First-principles data

formula  case  method  result
intermediate of the gas-phase ligand exchange Ti(CH3)2Cp2 + AlH3 → TiH(CH3)2Cp + AlH2Cp  total spin 0, having both the existing and the new bonds  ωB97X-D3(BJ)  ΔS(298 K, 1 bar) relative to separated reactants -142.9 J/(mol K); additional inter-reactant Ti–Al bond distance 3.25 Å; Mayer bond index of the additional Ti–Al bond joining the two reactants 0.24; sum of Hirshfeld atomic charges Σq over the fragment from reactant 1 0.16 e
reactant complex of the gas-phase oxygen transfer Ru(cymene) + N2O → RuO(cymene) + N2  triplet; cymene: p-cymene  ωB97X-D3(BJ) (ωB97X-V for some structures)  ΔS(298 K, 1 bar) relative to separated reactants -157.3 J/(mol K)
reactant-complex minimum on the gas-phase potential energy surface for the oxidative addition MoCl4 + H2S → MoH(SH)Cl4  triplet multiplicity  ωB97X-D3(BJ)  ΔS(298 K, 1 bar) relative to separated reactants -135.4 J/(mol K); sum of Hirshfeld atomic charges Σq over the fragment from reactant 1 -0.23 e; spin density summed over the first reactant's atoms 1.97
an intermediate of the gas-phase ligand exchange HfH2Cl2 + AlH3 → HfH3Cl + AlH2Cl  singlet, with both the old and the new bonds  ωB97X-D3(BJ)  ΔS(298 K, 1 bar) relative to separated reactants -141.6 J/(mol K); additional inter-reactant Hf–Al bond distance 3.15 Å; Mayer bond index of the additional Hf–Al bond joining the two reactants 0.17; sum of Hirshfeld atomic charges Σq over the fragment from reactant 1 0.05 e
reactant complex of the gas-phase ligand exchange MoHCp(CO)3 + AlCl3 → MoHCl(CO)3 + AlCpCl2  singlet state  ωB97X-D3(BJ)  ΔS(298 K, 1 bar) relative to separated reactants -166.0 J/(mol K); additional inter-reactant Mo–Al bond distance 3.20 Å; Mayer bond index of the additional Mo–Al bond joining the two reactants 0.21; additional inter-reactant H–Al bond distance 1.74 Å; Mayer bond index of the additional H–Al bond joining the two reactants 0.30; sum of Hirshfeld atomic charges Σq over the fragment from reactant 1 0.34 e
product complex of the gas-phase ligand exchange Cu(dmap)2 + BCl3 → Cu(dmap)Cl + BCl2OCH(CH2N(CH3)2)(CH3)  doublet; dmap: 1-dimethylamino-2-propoxide  ωB97X-D3(BJ)  ΔS(298 K, 1 bar) relative to separated reactants -188.0 J/(mol K); sum of Hirshfeld atomic charges Σq over the fragment from reactant 1 0.60 e; spin density summed over the first reactant's atoms 0.93